First-principles data

formula	method	remark	segregation energy relative to the same defect in bulk IrAl (negative = favourable) [eV]
vacancy-mediated diffusion of substitutional Sn paired with a vacancy on the Al sublattice along the Σ3 (111)[11̄0] symmetric tilt boundary of CsCl-type IrAl	RPBE	not checked against measurements	-0.41